r2SCAN run on monoclinic AgAuInAlS2Se2 [#5] (remark: doubtful: the cell and its end members may not have kept one structure) finished: energy of mixing from Au2InAlS2Se2 and Ag2InAlS2Se2 in the C2 structure = 9.728 meV/atom